DFT results

We ran r²SCAN+rVV10 on the etch step (*O)3SiF + NH3(g) → (*O)2SiF(NH2) + *OH (NH3 breaking the Si-O back bond) on amorphous SiO2 with a surface OH density of 4.1 nm⁻² (at the Si that starts bonded to F at 1.58, O at 1.60, O at 1.61 and O at 1.63 Å, whose 1.61 Å bond breaks, 1.45 nm² cell) (remark: not checked against measurements; one patch of a glass that a learned potential made; one site of one small amorphous model; the reference surface relaxed to a lower form; the surface is metastable, as it has a lower form) and found that its reactant adsorption energy (negative if bound) is -0.70 eV, its E(product) − E(separated reactants) is -0.68 eV and its product energy relative to the separated reactants at the best site found is -0.74 eV. When the etch step (*Si)2(*SiH)SiH + HCl(g) → (*Si)(*SiH)SiHCl + *SiH (HCl breaking the Si-Si back bond) on Si(100)-(2×1):H with one H on each dimer atom (1.18 nm² cell) is calculated with rev-vdW-DF2//r²SCAN+rVV10 (remark: not checked against measurements), the adsorption energy before reaction (negative if bound) is -0.17 eV and the E(product) − E(separated reactants) is -0.19 eV. When the ligand transfer O* + CCl4 → O-CCl3* + Cl*, which hands Cl to a top Zn atom (originally bonded to 3 O) on adsorbate-free wurtzite ZnO(10-10) (1.34 nm² cell) is calculated with r²SCAN+rVV10 (remark: not checked against measurements), the adsorption energy before reaction (negative if bound) is -0.82 eV. We ran rev-vdW-DF2//r²SCAN+rVV10 on the etch step (*Ge)2(*SiH)GeH + Cl2(g) → (*Ge)(*SiH)GeHCl + *GeCl (Cl2 breaking the Ge-Ge back bond) on H-terminated Si0.5Ge0.5(100)-(2×1) surface with one H per dimer atom (1.22 nm² cell) (remark: not checked against measurements; one random arrangement of the alloy) and found that its adsorption energy before reaction (negative if bound) is -0.33 eV and its E(product) − E(separated reactants) is -1.79 eV. We ran RPBE//r²SCAN+rVV10 on the reaction O-H* + HfCl4 → O-HfCl3* + HCl (first ligand exchange) on hydroxylated bixbyite Y2O3(111), OH_br density = 3.1 nm⁻² (br = bridging) (1.94 nm² cell) (remark: not checked against measurements) and found that its adsorption energy before reaction (negative if bound) is -1.68 eV. We ran r²SCAN+rVV10 on the reaction Al(CH3)3(g) + H* → Al(CH3)2* + CH4(g) (exchange with a surface group; the molecule's C atom bonds to the surface group's H atom, and the rest of the molecule stays on the surface) at a surface P atom on H-covered GaP(001)-2×2 (one H on each dimer, 1.18 nm² cell) (remark: not checked against measurements) and found that its adsorption energy before reaction (negative if bound) is -1.04 eV, its reaction energy after desorption of the gaseous product, relative to the separated reactants is -0.88 eV, its reaction energy from separated reactants to adsorbed products, before desorption is -1.13 eV and its energy of desorption of the gaseous product is 0.25 eV. We ran RPBE//r²SCAN+rVV10 on the reaction O-Zr(NEtMe)3* + H2O → O-Zr(NEtMe)2(OH)* + HNEtMe (co-reactant's ligand exchange; following O-H* + Zr(NEtMe)4 → O-Zr(NEtMe)3* + HNEtMe; the grafted Zr is bonded to one O and one OH of the surface) on amorphous InGaZnO4 with 6.9 OH/nm² (1.16 nm² cell) (remark: not checked against measurements; one patch of a glass that a learned potential made) and found that its adsorption energy before reaction (negative if bound) is 0.54 eV, its reaction energy after desorption of the gaseous product, relative to the separated reactants is -1.15 eV, its reaction energy at the most stable site found, from separated reactants to separated products is -1.65 eV, its reaction energy from separated reactants to adsorbed products, before desorption is -0.55 eV and its energy of desorption of the gaseous product is -0.61 eV. We ran r²SCAN+rVV10 on the reaction H(g) + Br* → HBr(g) (abstraction by a radical) at a surface Ge atom on Br-covered Ge(001)-2×1 (2.56 nm² cell) (remark: not checked against measurements) and found that its adsorption energy before reaction (negative if bound) is -0.10 eV, its reaction energy after desorption of the gaseous product, relative to the separated reactants is -0.75 eV, its reaction energy from separated reactants to adsorbed products, before desorption is -1.06 eV and its energy of desorption of the gaseous product is 0.32 eV. When the ligand transfer F* + SiCl2(CH3)2 → Cl* + SiFCl(CH3)2, which hands Cl to a top In atom (originally bonded to 3 O and 3 F) on fluorinated bixbyite In2O3(111) with 3.4 F/nm² (1.78 nm² cell) is calculated with HSE06-D3(BJ)//r²SCAN+rVV10 (remark: not checked against measurements), the adsorption energy before reaction (negative if bound) is -0.56 eV, the ΔE_r from isolated reactants to desorbed products is -0.95 eV, the reaction energy from the separated reactants to the adsorbed products, before desorption is -1.45 eV and the ΔE_des of the gaseous product is 0.51 eV. When the etch step CCl4(g) → CCl3 (near the surface, with no covalent bond to it) + Cl (on 1 Si), where the CCl3 is held as a cation (CCl4 breaking its C-Cl bond) on bare β-Si3N4(0001) (1.50 nm² cell) is calculated with HSE06-D3(BJ)//r²SCAN+rVV10 (remark: not checked against measurements; the surface is metastable, as it has a lower form), the reactant adsorption energy (negative if bound) is -0.94 eV. We ran RPBE//r²SCAN+rVV10 on the etch step HBr(g) → Br (held as an anion, near the surface but with no covalent bond to it) + H (on 1 OH) (HBr splitting its H-Br bond, starting over Al and O) on amorphous Al2O3 with 7.2 OH per nm² (1.11 nm² cell) (remark: not checked against measurements; one patch of a glass that a learned potential made; the surface is metastable, as it has a lower form) and found that its adsorption energy before reaction (negative if bound) is -0.02 eV, its E(product) − E(separated reactants) is 0.11 eV and its energy of the lowest-lying product found for the same dissociation relative to the separated reactants (connectivity may differ from that written) is -0.66 eV. We ran rev-vdW-DF2//r²SCAN+rVV10 on the reaction N-H* + WF6 → N-WF5* + HF (first ligand exchange) on AlN(10-10) with Al-NH2 and N-H surface groups, one on each top Al and N atom (0.93 nm² cell) (remark: not checked against measurements; other bonds change too) and found that its adsorption energy before reaction (negative if bound) is -1.10 eV, its reaction energy after desorption of the gaseous product, relative to the separated reactants is -0.87 eV, its reaction energy from separated reactants to adsorbed products, before desorption is -1.31 eV and its energy of desorption of the gaseous product is 0.44 eV.